Calculated properties

hexagonal Ta2Fe3Rh in P6_3/mmc
functional: r2SCAN
avg. Bader charge (Ta): 0.94 e
avg. Bader charge (Fe): -0.19 e
avg. Bader charge (Rh): -1.32 e